DFT results

MACE-MPA-0 (machine-learned potential) gives RbLaO2 (P63/mmc) a B0 of 62 GPa.
r2SCAN predicts that Zr2Rh2AsP (P-4m2) has a volume per atom of 18.1 Å^3/atom.
PBEsol predicts that Ba2LaSbO6 (C2/m) has a conduction-band effective mass of 0.59 mₑ.
r2SCAN predicts that Ti2SnGeO8 (Cmmm) has a volume per atom of 10.6 Å^3/atom.
PET-OMAD-S (machine-learned potential) predicts that ScZrN (P3m1) has a GH of 42.83 GPa, a Hill-averaged Young's modulus of 114.7 GPa, an elastic stiffness constant C11 of 240.8 GPa, an elastic stiffness constant C12 of 58.06 GPa, an elastic stiffness constant C13 of 62.02 GPa and an elastic stiffness constant C33 of 225.4 GPa.
PBEsol predicts that WVN (C2/m) has a N(E) within ~0.2 eV of EF of 0.588 states/eV per atom, a GH of 103.0 GPa, a Hill-averaged Young's modulus of 278.8 GPa, a directionally averaged bare plasma frequency of 3.654 eV, a direction-averaged ρλ of 11.97 10⁻¹⁶ Ω m² and a Poisson's ratio (Hill) of 0.353.
r2SCAN gives Ti3Pt3Ge2Si (I-4m2) a length of lattice vector a of 4.185 Å, a c lattice constant of 17.77 Å, a volumetric mass density of 9.626 g/cm^3 and a mean nearest-neighbour distance of 2.555 Å.
MS0 gives PbAl2Si2O8 (P-3) a conduction-band effective mass of 0.66 mₑ.